| Crystal | Case | Functional | Remark | Result |
|---|---|---|---|---|
| bare Cu(100) | ordered monolayer of the phosphonic acid C12H11O3P (R-PO(OH)2 → RPO3H* + ½ H2, R = biphenyl-4-yl) | optB88-vdW on rev-vdW-DF2 geometries | not checked against measurements; a small difference, which magnifies errors | ΔE per added molecule (3.94 → 4.51 molecules/nm², ΔE < 0 favorable) -1.7 eV |
| clean platinum (111) surface | ordered monolayer of the phosphonic acid C12H24F3O3P (R-PO(OH)2 → RPO3H* + ½ H2, R = 12,12,12-trifluorododecyl) | rev-vdW-DF2 | not checked against measurements; a small difference, which magnifies errors; at one density or more, includes a rearrangement of the surface | ΔE per added molecule (4.28 → 5.00 molecules/nm², ΔE < 0 favorable) -1.3 eV |
| clean rutile SnO2(110) | ordered monolayer of the phosphonic acid C2H7O3P (R-PO(OH)2 → RPO3H* + H*, R = ethyl, H* on a surface anion) | optB88-vdW on rev-vdW-DF2 geometries | not checked against measurements; sensitive to the slab's thickness; a small difference, which magnifies errors; at one density or more, a proton has passed between the heads, so the equation gives their average form; at one density or more, protons moved, so the layer isn't quite the equation's product | ΔE per added molecule (2.33 → 3.11 molecules/nm², ΔE < 0 favorable) -2.2 eV |
| clean rutile TiO2(110) | ordered monolayer of the amine C18H39N (R-NH2 → RNH2*, R = octadecyl) | r2SCAN+rVV10 on rev-vdW-DF2 geometries | not checked against measurements; sensitive to the slab's thickness; a small difference, which magnifies errors; at one density or more, not every molecule is bonded to the surface | ΔE per added molecule (3.49 → 5.23 molecules/nm², ΔE < 0 favorable) -1.9 eV |